DD-RSH-CAM predicts that Pd at an interstitial site in β-Ga2O3 has a distance from the Pd atom to its nearest neighbour, O (charge +4) of 1.94 Å, a distance from the Pd atom to its nearest neighbour, O (charge +2) of 1.93 Å, a distance from the Pd atom to its nearest neighbour, O (charge +1) of 1.98 Å and a distance from the Pd atom to its nearest neighbour, O (charge 0) of 1.98 Å.
DFT-r2SCAN predicts that interstitial Pd in monoclinic HfO2 (space group P21/c) (remark: this charge state isn't settled) has a distance from the Pd atom to its nearest neighbour, O (charge +3) of 1.99 Å.